First-principles data

transition-state theory on r²SCAN+rVV10 predicts that one Cl2 molecule in organosilicate glass (SiCOH) with CH3/Si = 2/3 (Si$_{27}$C$_{18}$O$_{45}$H$_{54}$ model) (single-cell bottleneck, center-to-nearest-atom distance 1.84 Å in the pristine glass, closest approach 2.53 Å between Cl and H) (remark: not checked against measurements; the glass is a bond-switching model; for the intact gas, which may also react with the glass; a lower path may be missing; uncertain by an order of magnitude or more; a real film may be far more permeable) has a log₁₀[P/(mol m⁻¹ s⁻¹ Pa⁻¹)] (that cell, dilute gas, 200 °C) of -19.6 and a log₁₀[P/(mol m⁻¹ s⁻¹ Pa⁻¹)] (that cell, dilute gas, 400 °C) of -18.3.

rev-vdW-DF2 predicts that CH3CH2O adsorbed on Ir(111) has a Bader charge on the adsorbate (net) of -0.38 e, a Δφ on adsorption at 1.03 nm² per adsorbate of -0.85 eV and a top harmonic vibrational frequency of the adsorbed species of 3016 cm⁻¹.

HSE06 on r²SCAN geometries predicts that an In atom (bonded to 5 O; 3.48 Å from the defect) at interstitial H (charge -1; as H on metal; nearest metals In at 1.8 Å, Ga at 2.7 Å, Zn at 2.8 Å, Ga at 3.1 Å and In at 3.3 Å) in amorphous InGaZnO4 of low density (4.75 g/cm³) (remark: such values missed their lab check, which had only other elements; a learned potential made the glass; usually not the lowest form at this charge) has a quadrupole coupling constant C_Q of ¹¹⁵In of 264 MHz.

r²SCAN+rVV10//rev-vdW-DF2 predicts that loss of one F atom from adsorbed SiF$_{3}$CH$_{3}$ to the surface, forming SiF$_{2}$CH$_{3}$* and F*, on Si-terminated TiSi$_{2}$ (C54) (111) (remark: not checked against measurements) has a reaction energy for separately adsorbed reactants and products of 0.32 eV.

PBEsol ΔSCF on r²SCAN+rVV10 geometries gives a C atom (in C6H16HfN2; bonded to 3 H and N; C-N 1.45 Å) of the adsorbed product of the step O-H* + O-Hf(NEtMe)3* → (O)2Hf(NEtMe)2* + HNEtMe (earlier: Hf(NEtMe)4 binds at O-H and loses NEtMe as HNEtMe) on hydroxylated ($\bar{1}$11) surface of monoclinic HfO$_{2}$ with 2.3 terminal and 2.3 bridging OH groups per nm² (θ = 0.76 nm⁻²) (remark: its lab check passed, but had no case like this; the product may have lower forms) a C 1s binding energy (referenced to the vacuum level of the adsorbate-free surface, calibrated to one measured line) of 290.56 eV.

DFT-HSE06 gives sulfur at the oxygen position in low quartz (SiO$_{2}$) (energetically preferred configuration in each charge state) (remark: the supercell may bias an open shell's anisotropy; not checked against measurements) an ε(+1/0) − E$_{VBM}$ at ΔV/V = -1.5% (hydrostatic) of 1.537 eV, an ε(+1/0) − E$_{VBM}$ at ΔV/V = +1.5% (hydrostatic) of 1.482 eV, a (+1/0) charge transition level above the VBM at -2% biaxial strain in the (001) plane of 1.589 eV, a (+1/0) charge transition level above the VBM at +2% biaxial strain in the (001) plane of 1.408 eV, a thermodynamic transition level (+1/0) relative to the valence band maximum, uniaxial stress along [100] giving -1% strain, energetically preferred orientation of 1.531 eV and a thermodynamic transition level (+1/0) relative to the valence band maximum, uniaxial stress along [100] giving +1% strain, energetically preferred orientation of 1.484 eV.

DFT-HSE06 gives the hydrogen interstitial in C-type Sc$_{2}$O$_{3}$ (energetically preferred configuration in each charge state) (remark: not checked against measurements) a lowest principal elastic dipole moment at charge +1 and E$_{F}$ = E$_{v}$ (positive sign: defect expands the lattice) of 1.0 eV, an intermediate principal value of the elastic dipole tensor (positive = expansive) for charge state +1, Fermi level at the VBM of 2.6 eV and a largest eigenvalue of the defect force-dipole tensor at charge +1, with the Fermi level at the valence band edge (positive when the defect expands the lattice) of 5.0 eV.

rev-vdW-DF2 predicts that the band of the bend of CH bonded to two C and Hf (mixed with the C-C stretch of CH bonded to two C and Hf; the 4th highest in wavenumber of 6 such; 2 modes per cell) at the reacting site after the step Si-H* + HfCp(NMe2)3 → Si-Hf(C5H5)(NMe2)2* + HNMe2 on Si(100)-(2×1), with one H on each dimer atom (1.2 nm² cell) (remark: the product may have lower forms) has an intensity-weighted mean harmonic frequency of 1006 cm⁻¹.